Computed values

garnet-type Ga2Ca3Ge3O12 (100) surface by DFT (r2SCAN) (remark: may be polar) -> specific surface energy 1.50 J/m²
monoclinic Ga2Ag2Te3Se (110) surface [No. 5] by r²SCAN+rVV10 -> specific surface energy 0.42 J/m²
Sc2OsZn [Fm-3m], (110) surface by DFT (r2SCAN) -> specific surface energy 1.70 J/m²
cubic TiSrO3 (100) surface by r²SCAN+rVV10 -> specific surface energy 1.46 J/m²